Task: estimate the r²SCAN+rVV10 result for the tantalum platinum selenide Ta$_{2}$PtSe$_{6}$ (space group C2/m).
Answer: single-crystal elastic constant C11 42.4 GPa, single-crystal elastic constant C12 12.0 GPa, single-crystal elastic constant C13 18.5 GPa, single-crystal elastic constant C22 153 GPa, single-crystal elastic constant C23 29.9 GPa and single-crystal elastic constant C33 151 GPa

Q: What does r2SCAN give for intermetallic Y$_{3}$Zn$_{9}$In$_{2}$ (space group Immm)?
A: The mean Bader atomic volume of yttrium is 16.5 Å³, the mean Bader atomic volume of zinc is 18.6 Å³ and the mean Bader atomic volume of indium is 23.1 Å³.